DFT results

## SiH$_{2}$F* → SiH$_{2}$* + F* on the Si-terminated NiSi$_{2}$(111) surface
rev-vdW-DF2 results
remark: not checked against measurements
ΔE$_{r}$ (each adsorbed species calculated separately): -0.10 eV

## fluorine-doped TiO$_{2}$ anatase (4 F in place of oxygen and 1 vacant titanium site in 8 formula units), most favorable arrangement found, P2 symmetry, no external stress
r²SCAN+rVV10 results
remark: not checked against measurements
shortest unit-cell edge: 3.809 angstrom
intermediate lattice parameter: 3.809 angstrom
maximum lattice parameter: 9.335 angstrom
cell volume per formula unit: 33.86 Å3
maximum displacement d$_{max}$ from ideal sites: 0.27 angstrom

## a-Al$_{2}$O$_{3}$ slab with 7.2 surface OH per nm², reaction C5HF6O2* + H2 → Hhfac + H* at a full inhibitor layer of hexafluoroacetylacetone (enol) (bound by Hhfac + OH* → C5HO2F6* + H2O; 2.7 per nm²), 1.11 nm² supercell, gas pressure 10 Pa
transition-state theory on optB88-vdW//r²SCAN+rVV10 results
remark: r2SCAN+rVV10 missed its lab check on layers' densities and losses; one patch of a glass that a learned potential made; the loss may only thin the layer; the slab has a lower form
log₁₀ of the net reaction rate per surface site (s⁻¹) at 150 °C, side reactions ignored: -21.6
log₁₀ of the net reaction rate per surface site (s⁻¹) at 250 °C, side reactions ignored: -15.9
log₁₀ of the net reaction rate per surface site (s⁻¹) at 350 °C, side reactions ignored: -12.4
log₁₀ of the net reaction rate per surface site (s⁻¹) at 450 °C, side reactions ignored: -10.1

## sublimation Zn2(C11H17)2(s) → Zn2(C11H17)2(g) (C11H17 has SMILES CCc1c(C)c(C)[c-](C)c1C), molecular solid, space group: P$\bar{1}$, formula units per primitive cell: 2
r²SCAN-D4//rev-vdW-DF2 results
remark: the same calculation in rev-vdW-DF2 missed its lab check on differences between like compounds
static sublimation energy without vibrational contributions: 128.7 kJ/mol
enthalpy of sublimation at 298 K, estimated as the static sublimation energy minus 2RT: 123.8 kJ/mol
dispersion component (D4) of the static energy of sublimation: 89.7 kJ/mol

## a-SiBCN containing 8 at.% H (Si$_{28}$B$_{24}$N$_{54}$C$_{8}$H$_{10}$ cell), reaction B-N + H2 → B-H + H-N of one molecule with one B-N bond, at one 1.49 Å bond picked as typical, with the attacked B bonded to 2 N and 1 C, and the leaving N to 1 B and 2 Si at angles of 104° and 129° to the bond, at the transition state
r²SCAN+rVV10 results
remark: the glass is a bond-switching model; other bonds change too
imaginary normal-mode frequency with the remainder of the glass matrix immobilized: 1213 cm-1
B–N distance (attacked atom to leaving atom): 1.82 angstrom
r(B_attacked–H_mol) for the molecule's attacking atom: 1.32 angstrom
d(H_attacking–H_transferred): 1.04 angstrom
r(leaving N···transferred H): 1.34 angstrom

## neutral Li atom interacting with a neutral F atom in vacuum, lowest electronic state obtained, classical binary collision, repulsive part of the potential only, energy in the centre-of-mass frame
scalar-relativistic CCSD(T) results
remark: not checked against measurements
MTCS at 100 eV: 0.965 Å²
MTCS at 300 eV: 0.392 Å²

## clean Cu(111), dichlorobis(cyclopentadienyl)hafnium adsorbed on a full inhibitor layer of acetic acid (bound by AcOH → C2H3O2* + ½ H2; 6.7 per nm²), 1.48 nm² periodic slab model
transition-state theory on optB88-vdW//r²SCAN+rVV10 results
remark: not checked against measurements; with estimated vibrations
base-10 logarithm of the rate constant for desorption of the intact molecule in s⁻¹ at 150 °C: 12.3

## antipolar orthorhombic (Pbca) HfO2 with La on 12.5% of the cation sites and compensating vacancies on 3.12% of the O sites, stress-free, one quasi-random Hf28La4O62 cell
PBEsol results
remark: not checked against measurements
E − E_Pca2_1: -1.5 meV per formula unit